Crystal & Symmetry & System & Theory & Result \\
\hline
half-Heusler URhSb & - & - & DFT (PBEsol) & near-Fermi-level density of states (DOS, window half-width ≈ 0.2 eV) 2.107 states/eV per atom; mean carrier speed at the Fermi energy 0.529 10⁵ m/s; spin polarization near the Fermi level 99.51 %; isotropic shear modulus μ (Hill approximation) 39.93 GPa; Hill Young's modulus E$_{H}$ 109.0 GPa; c$_{11}$ 208.4 GPa \\
MnPd$_{5}$ & Amm2 & under uniaxial strain of -1.5% in the [100] direction & MACE-MPA-0 (machine-learned potential) & V/N 15.4 Å³ per atom \\